Simulation summary

Fe8MnZr3 (R3m)
functional: r2SCAN meta-GGA
volume: 14 Å³/atom

Zr7Ba2O16 (R-3)
functional: r2SCAN+rVV10
volume: 13 Å³/atom

In2HfO5 (Cmcm)
functional: r2SCAN meta-GGA
volume: 14 Å³/atom

GeAs2 (Pbam)
functional: r2SCAN+D4
volume: 24 Å³/atom

La6Ir3Ag (P21/m)
functional: r2SCAN+rVV10
volume: 30 Å³/atom

Cs2NpO4 (I4/mmm)
functional: r2SCAN+U
volume: 20 Å³/atom

CuLuBa2O4 (P4/mmm)
functional: r2SCAN meta-GGA
volume: 19 Å³/atom

ruarsite (RuAsS) (P21/c)
functional: r2SCAN meta-GGA
volume: 16 Å³/atom